First-principles data

Compound; Space group; Case; Method; Strain component in the direction normal to (110) [%]
tetragonal IrMo₂Si₃; P4/mmm; ε_biax = +3% in the (110) plane; DFT-r2SCAN; -3.296
B11 CuTi; -; ε_biax = -1.5% in the (110) plane; DFT-r2SCAN; 1.020
tetragonal Al₂As₃Ga; I4̄m2; ε_biax = -2.4% in the (110) plane; DFT-r2SCAN; 2.167
ZrS; P4/nmm; -0.8% biaxial strain in the (110) plane; DFT-r2SCAN; 0.267
tetragonal Al₂GaInN₄; P4̄2m; ε_biax = +1.6% in the (110) plane; DFT-r2SCAN; -0.877
tetragonal CdPb₂SnTe₄; P4mm; ε_biax = -1.6% in the (110) plane; DFT-r2SCAN; 0.337
AlN; P42/mnm; -2% biaxial strain in the (110) plane; DFT-r2SCAN; 1.185